Simulation summary

DFT (r2SCAN) gives interstitial H in amorphous InGaZnO4 (cooled at 270 K/ps) (charge -1, as a hydroxyl whose O is bonded to In at 2.31 Å, In at 2.40 Å, In at 2.46 Å, In at 2.57 Å, with the next O 1.85 Å from H) (remark: a learned potential made the glass; this method's wavenumbers just missed their lab check) an ω(O-H), harmonic stretch of 3520 cm⁻¹, an O-H bond length of 0.976 Å and a Bader charge of the hydrogen atom of 0.57 e. DFT (r2SCAN) gives H interstitial in amorphous In-Ga-Zn-O (In:Ga:Zn = 10:1:1) (charge -1, as a hydroxyl whose O is bonded to In at 2.19 Å, In at 2.29 Å, In at 2.33 Å, with the next O 2.38 Å from H) (remark: a learned potential made the glass; this method's wavenumbers just missed their lab check) an ω(O-H), harmonic stretch of 3675 cm⁻¹, an O-H bond length of 0.970 Å and a Bader charge of the hydrogen atom of 0.60 e.